First-principles data

According to r2SCAN+rVV10//rev-vdW-DF2, Ru/Si-terminated CsCl-type RuSi(110) precovered with 10.3 Si per nm², with SiI$_{2}$ adsorbed (surface cell area 0.97 nm²) (remark: the same calculation in rev-vdW-DF2 missed its lab check on clean surfaces) has a ΔE$_{ads}$ (negative for stable adsorption) of -3.25 eV.

At the ωB97M-V/SMD//B3LYP-D4 level, the combined HF and H$_{3}$O⁺ cleavage of the Si-O bond of Si(C$_{2}$H$_{5}$)(CH$_{3}$)$_{2}$-OSiH$_{3}$, a cluster model of a silylated oxide or low-k film, in water (adduct-free direct pathway, 1 M etchant as a preformed complex, 3 added explicit waters) (remark: this method missed its lab check) shows a gas-phase electronic contribution to ΔG‡ at 25 °C of -29.2 kJ mol⁻¹, a continuum solvation contribution to the Gibbs energy of activation at 25 °C of 48.2 kJ mol⁻¹, a zero-point component ΔE$_{ZPE}$ of the Gibbs activation energy at 25 °C of 6.4 kJ mol⁻¹, a thermal enthalpy term ΔH‡_therm of the Gibbs energy of activation at 25 °C of 1.5 kJ mol⁻¹ and a contribution of the entropy of activation to ΔG‡ at 25 °C (−TΔS‡) of 52.5 kJ mol⁻¹.